1. Al7P6Sb (Cm), at 2 GPa: r2SCAN meta-GGA calculated band gap 0.79 eV
2. triclinic Ti₇HfO₁₆ (P1), uniaxial strain ε = +1% along [001]: GFN1-xTB (tight binding) volume 9.9 Å³ per atom
3. rhombohedral In₇Ag₂LaCa₂ (R3̄m): r2SCAN-L calculated band gap 0.00 eV
4. tetragonal PbZnTe₂ (P4/mmm): PET-OMAD-S (machine-learned potential) (remark: without LO-TO splitting) top optical phonon 115 cm⁻¹
5. Hg3Be2S5 (R3m), -1% uniaxial strain along [0001]: r2SCAN meta-GGA mean electron mass 0.12 electron masses
6. monoclinic Zn₂Ag₂F₇ (C2/m): GGA-PBEsol (remark: without LO-TO splitting) top optical phonon 528 cm⁻¹
7. cubic Ag₃Ta (Fm3̄m): r2SCAN meta-GGA volume 17.1 Å³ per atom
8. orthorhombic SrO₂ (Pnma), +0.8% (001) biaxial strain: HSE06 hybrid DFT reflectance at 589 nm 6.311 %, refractive index at 589 nm 1.671, extinction coefficient at 589 nm 0.000, refractive index at 193 nm 1.855, extinction coefficient at 193 nm 0.154